Calculations on the (110) surface of orthorhombic Cd2OS in Cmc21, No. 36 (d_slab = 3.5 Å) with MS-B86bl yield a CBM depth below vacuum of 3.58 eV.

With GGA-PBEsol, we obtain for a Cu_Rh center in cubic V7Rh in Im-3m, No. 229 (sublattice concentration 1/4) a substitution energy of 1.85 eV.

Calculations on Rb2ReI6 in Fm-3m with TASK (remark: not the ground state) yield a maximum atom-resolved spin moment of 2.852 μ_B.

With r2SCAN+SOC, we obtain for the (101) surface of tetragonal RbAuS2 in P4/mbm, No. 127 (d_slab = 14.5 Å) an E_surf of 0.69 J m-2.